Calculated properties

Q: What does r2SCAN give for RbIn3Cr2O8(OH)6 (R-3m)?
A: The max. polar LO freq. is 3637 1/cm.

Q: What does r2SCAN and r2SCAN+rVV10 give for CrO$_{2}$F$_{2}$ (P2$_{1}$/c, No. 14)?
A: The max. polar LO freq. is 1113 1/cm.

Q: What does r2SCAN and r2SCAN+rVV10 give for tetragonal AuCsCl$_{3}$ perovskite (I4/mmm, No. 139)?
A: The max. polar LO freq. is 340 1/cm.

Q: What does r2SCAN+U and HSE06 give for double perovskite FeCa$_{2}$SbO$_{6}$?
A: The max. polar LO freq. is 742 1/cm.

Q: What does r2SCAN and r2SCAN+rVV10 give for BiAgK$_{2}$ (Cmcm, No. 63)?
A: The max. polar LO freq. is 175 1/cm.

Task: estimate the PBEsol+U result for V$_{3}$SrO$_{7}$ (Pmmn, No. 59).
Answer: max. polar LO freq. 1048 1/cm

Q: What does r2SCAN and HSE06 give for CuBa$_{2}$O$_{2}$F$_{2}$ (I4/mmm, No. 139)?
A: The max. polar LO freq. is 600 1/cm.

Q: What does r2SCAN give for ZrLaSbO$_{6}$ (P$\bar{3}$1c, No. 163)?
A: The max. polar LO freq. is 691 1/cm.